First-principles data

GaN, rhodium atom occupying a gallium lattice site, charge -1, spin 3/2, about C3v symmetry, nucleus: N with 3 Ga at 1.90 Å and 1 Rh at 2.13 Å, 2.13 Å from the atom with the most spin, mean of 4 alike; HSE; ¹⁴N isotropic hyperfine coupling constant 8.03 MHz; axial part b of the ¹⁴N hyperfine interaction (A∥ = a_iso + 2b) 1.71 MHz; ¹⁴N NQCC -0.53 MHz; EFG asymmetry (Vxx − Vyy)/Vzz 0.14; spin-up minus spin-down electron count in the atom's Voronoi cell 0.161 electrons; Ns↑ − Ns↓ in the atom's PAW sphere 0.009 electrons
beta-Si3N4, interstitial silver, charge -2, spin 1/2, about Cs symmetry, nucleus: N with 3 Si at 1.67 to 1.74 Å, 3.98 Å from the atom with the most spin; DD-PBE0 on HSE06 geometries (remark: this charge is never the stable one); ¹⁴N isotropic hyperfine coupling constant 6.64 MHz; axial part b of the ¹⁴N hyperfine interaction (A∥ = a_iso + 2b) 0.53 MHz; ¹⁴N NQCC -1.51 MHz; spin-up minus spin-down electron count in the atom's Voronoi cell 0.010 electrons
AlN, pair made of a germanium atom occupying an aluminum lattice site and a carbon atom occupying a nitrogen lattice site, charge +1, spin 1/2, about Cs symmetry, nucleus: N with 4 Al at 1.86 to 1.91 Å, 3.15 Å from the atom with the most spin, mean of 2 alike; DD-PBE0 on HSE06 geometries; ¹⁴N isotropic hyperfine coupling constant 2.02 MHz; axial part b of the ¹⁴N hyperfine interaction (A∥ = a_iso + 2b) 1.57 MHz; spin-up minus spin-down electron count in the atom's Voronoi cell 0.026 electrons
h-BN (space group P63/mmc), Mg on B's site next to interstitial H, at the measured lattice, charge -1, spin 1/2, about Cs symmetry, nucleus: N with 3 B at 1.43 to 1.48 Å, 1.48 Å from the atom with the most spin, mean of 2 alike; DD-PBE0 on HSE06 geometries (remark: this charge is never the stable one); ¹⁴N isotropic hyperfine coupling constant 10.2 MHz; axial part b of the ¹⁴N hyperfine interaction (A∥ = a_iso + 2b) 1.96 MHz; ¹⁴N NQCC -0.50 MHz; spin-up minus spin-down electron count in the atom's Voronoi cell 0.046 electrons